First-principles data

Crystal; Symmetry; Theory; Result
PbLa3I3; I4132; r²SCAN+rVV10; "6s orbital population per Pb atom (occupied states) 1.4; centroid of the occupied Pb 6s PDOS (EF = 0) -8.71 eV; 6p orbital population per Pb atom (occupied states) 2.9; centroid of the occupied Pb 6p PDOS (EF = 0) -1.82 eV; 5d orbital population per La atom (occupied states) 2.2; centroid of the occupied La 5d PDOS (EF = 0) -2.68 eV"
C12H17NO4S; P21; r²SCAN+rVV10; "2p orbital population per C atom (occupied states) 2.7; mean energy of the filled carbon 2p states measured from the valence band edge -4.78 eV; 1s orbital population per H atom (occupied states) 0.6; mean energy of the filled hydrogen 1s states measured from the valence band edge -5.71 eV; 2p orbital population per O atom (occupied states) 4.7; mean energy of the filled oxygen 2p states measured from the valence band edge -3.42 eV"